Compound & Symmetry & Case & Functional & Remark & Result \\
\hline
α-quartz germania & P3_121 & N_O–N_O complex, charge +1, spin 1/2, about C1 symmetry, nucleus: O with 2 Ge at 1.73 to 1.75 Å, 2.72 Å from the atom with the most spin & r2SCAN on HSE06 geometries & - & quadrupole coupling eQVzz/h of ¹⁷O -7.34 MHz; net spin on the atom (in its Voronoi cell) 0.014 electrons \\
HZO & Pc & Sc_Hf–Y_Hf complex, polar orthorhombic phase, Hf and Zr in alternate (001) planes, charge -1, spin 1/2, about C1 symmetry, nucleus: O with 2 Hf at 2.05 to 2.13 Å and 1 Zr at 2.17 Å, 4.96 Å from the atom with the most spin & r2SCAN on HSE06 geometries & this charge is never the stable one & quadrupole coupling eQVzz/h of ¹⁷O 0.93 MHz; net spin on the atom (in its Voronoi cell) 0.038 electrons \\
beta-gallium(III) oxide & - & In_Ga–V_O complex, charge +1, spin 1/2, on the Ga site with 4 O at a mean 1.84 Å and the O site with 3 Ga at a mean 1.91 Å, about Cs symmetry, nucleus: O with 3 Ga at 1.85 to 1.90 Å, 3.37 Å from the atom with the most spin, mean of 2 alike & r2SCAN on HSE06 geometries & this charge is never the stable one & quadrupole coupling eQVzz/h of ¹⁷O 6.82 MHz; net spin on the atom (in its Voronoi cell) 0.024 electrons \\
baddeleyite-type hafnia & - & W_Hf–H_i complex, charge -1, spin 1, about C1 symmetry, nucleus: O with 2 Hf at 2.02 to 2.10 Å, 1 W at 2.04 Å and 1 H at 2.13 Å, 2.04 Å from the atom with the most spin & r2SCAN on HSE06 geometries & - & quadrupole coupling eQVzz/h of ¹⁷O -2.88 MHz; net spin on the atom (in its Voronoi cell) 0.058 electrons \\
alpha-aluminum oxide & - & Ga_Al–Mg_Al complex, charge 0, spin 1/2, about C1 symmetry, nucleus: O with 4 Al at 1.88 to 2.03 Å, 2.48 Å from the atom with the most spin & r2SCAN on HSE06 geometries & - & quadrupole coupling eQVzz/h of ¹⁷O -1.15 MHz; net spin on the atom (in its Voronoi cell) 0.164 electrons \\
MgO & Fm-3m & N on O's site next to interstitial H, charge +1, spin 1/2, about Cs symmetry, nucleus: O with 6 Mg at 2.05 to 2.12 Å, 2.99 Å from the atom with the most spin, mean of 2 alike & r2SCAN on HSE06 geometries & - & quadrupole coupling eQVzz/h of ¹⁷O -0.24 MHz; net spin on the atom (in its Voronoi cell) 0.013 electrons \\
cubic yttria & Ia-3 & V_Y–H_i complex, charge -1, spin 1/2, on the Y site with 6 O at a mean 2.28 Å, about C1 symmetry, nucleus: O with 4 Y at 2.28 to 2.35 Å, 2.81 Å from the atom with the most spin & r2SCAN on HSE06 geometries & this charge is never the stable one; the sign means little, as η is near 1 & quadrupole coupling eQVzz/h of ¹⁷O 1.27 MHz \\
monoclinic zirconium dioxide & - & Ge_Zr–Hf_Zr complex, charge -1, spin 1/2, about C1 symmetry, nucleus: O with 3 Zr at 2.09 to 2.17 Å, 2.58 Å from the atom with the most spin & r2SCAN on HSE06 geometries & this charge is never the stable one & quadrupole coupling eQVzz/h of ¹⁷O 0.53 MHz; net spin on the atom (in its Voronoi cell) 0.071 electrons \\